First-principles data

formula; symmetry; case; method; remark; formation energy [eV]
monoclinic SrNb2O6; -; neutral Nb vacancy defect (v_Nb), site 4e at 0.48 0.03 0.36, Nb-rich; r²SCAN; -; 13.99
Ba2YMoO6; P-1, #2; neutral Ba vacancy defect (v_Ba), Ba-rich; r2SCAN+U; -; 4.92
MnGa3; P42/mnm, #136; neutral Ga vacancy defect (v_Ga), site 4c at 0 0.5 0, Ga-rich; r²SCAN; -; 1.21
Fe3Co4Al; P4/mmm; neutral Al vacancy, Al-rich; r²SCAN; ends as Co on Al's site beside a vacancy of Co; 3.36